wurtzite GaN (P63mc), F on N's site next to Zn on Ga's site, charge 0, spin 1/2, about C1 symmetry, nucleus: N with 4 Ga at 1.94 to 1.96 Å, 1.96 Å from the atom with the most spin, the higher in isotropic coupling's size of 2 such | DFT-HSE06 (remark: this charge is never the stable one) | isotropic part of the nitrogen-14 hyperfine tensor 29.4 MHz | dipolar hyperfine coupling T of ¹⁴N (A∥ = A_iso + 2T) 2.84 MHz | ¹⁴N nuclear quadrupole coupling constant -0.08 MHz | spin density integrated over the atom's Voronoi cell 0.065 electrons | integrated s spin density inside the atomic PAW sphere 0.010 electrons | p-orbital spin population in the atom's PAW sphere 0.037 electrons
h-BN (P6_3/mmc, #194), (V_{N} + Be_{B}) complex, at the measured lattice, charge +1, spin 1/2, about Cs symmetry, nucleus: N with 3 B at 1.38 to 1.48 Å, 1.38 Å from the atom with the most spin, mean of 2 alike, the lower in isotropic coupling's size of 2 such | PBEsol on HSE06 geometries (remark: this charge is never the stable one) | isotropic part of the nitrogen-14 hyperfine tensor 3.66 MHz | dipolar hyperfine coupling T of ¹⁴N (A∥ = A_iso + 2T) 1.70 MHz | ¹⁴N nuclear quadrupole coupling constant 0.54 MHz | spin density integrated over the atom's Voronoi cell 0.016 electrons